crystal & space group & case & theory & remark & result \\
\hline
one Re atom on free-standing single-layer 1T-PtSe$_2$ with one Pt atom removed & - & at its most stable site & r²SCAN+rVV10 & a much deeper state that heals the lattice may be missing; a lower state that displaces an atom of the sheet isn't counted & h above the central plane of the sheet 0.76 Å; electrons lost by Re according to Bader charge analysis 0.93 e; Hirshfeld moment on Re 0.68 μ_B; total magnetic moment 1 μ_B; d$_{min}$(Re–Se) 2.35 Å \\
In–P bond cleavage in In(OH)$_2$(H$_2$O)-PH$_2$ (InP cluster model) by acetic acid in aqueous solution & - & plus 3 explicit H2O, etchant conc. 1 M, route beginning with attachment of the incoming group to the metal & r²SCAN-D4/SMD//B3LYP-D4 & this method missed its lab check; the change with temperature is unreliable; the metal has fewer neighbors than in many solids, so may react far more easily than its film; the metal may hold too few waters; ωB97M-V's barriers on metals are below measured ones & log10 of the Eyring rate constant per bond (s⁻¹) at 80 °C and 1 M etchant 0.9 \\
rhodium silicide & #62 & reconfigured defect derived from C substituting for Rh & r²SCAN & not checked against measurements; a host atom left its site as it relaxed & formation energy above that of the most favorable C site, at the Rh-rich extreme where the formation energy of a native defect falls to zero 3.58 eV; formation energy above that of the most favorable C site, at the Si-rich extreme where the formation energy of a native defect falls to zero 0.00 eV; relative formation energy of C (most stable site = 0) at chemical potentials midway between the two limits 0.49 eV \\
4H-SiC & P63mc & B on C's site next to Cl on C's site, 4H polytype, charge +1, spin 1/2, on the hexagonal site of C and the quasi-cubic site of C, about Cs symmetry, nucleus: Si with 3 C at 1.83 to 1.84 Å, 1 Cl at 2.49 Å and 3 Si at 2.61 to 2.62 Å, with the most spin & r²SCAN on HSE06 geometries & - & local spin population from Voronoi analysis 0.338 electrons \\